Calculated properties

PET-OMat-S (machine-learned potential) gives ZrTaHfN3 (P3m1) an incompressibility of 269 GPa. PET-OMat-S (machine-learned potential) predicts that CoPdSi2 (Pmc21) has an incompressibility of 166 GPa. PET-OMAD-S (machine-learned potential) predicts that AlGaAsP (I2_12_12_1) has an incompressibility of 74 GPa. AM05 gives Sc (Fm-3m) an incompressibility of 55 GPa. In the lab, Sc (α, close-packed hexagonal, P63/mmc) shows a bulk modulus of 56.6 GPa (300 K). GGA-PBEsol gives ordered ZnSe0.5Te0.5 (R3m) an incompressibility of 56 GPa. SevenNet-l3i5 (machine-learned potential) gives ZnHgAsBr (P3m1) an incompressibility of 16 GPa. r²SCAN gives NiSe (P42/mmc) an incompressibility of 94 GPa. r²SCAN gives Cd4SeTe3 (P-4m2) an incompressibility of 43 GPa. MACE-MPA-0 (machine-learned potential) predicts that AlGa7P6Sb2 (Pm) has an incompressibility of 69 GPa. GGA-PBE predicts that FeCoPtNi (Pmmm) has an incompressibility of 206 GPa. CHGNet 0.3.0 (machine-learned potential) predicts that Zn4CdMgO6 (R3) has an incompressibility of 111 GPa. SevenNet-l3i5 (machine-learned potential) predicts that ZnIn2Se2Te2 (C2) has an incompressibility of 26 GPa. GGA-PBEsol gives In4PAs2Sb (Pmm2) an incompressibility of 54 GPa. PET-OMat-S (machine-learned potential) predicts that Al2Na2SiSb (P4mm) has an incompressibility of 29 GPa. MACE-MPA-0 (machine-learned potential) gives B2 MnNi (Pm-3m) an incompressibility of 159 GPa. GGA-PBE predicts that zinc-blende TaC has an incompressibility of 230 GPa. Experimentally, TaC (Fm-3m) has a bulk modulus of 330 GPa (298 K, isothermal).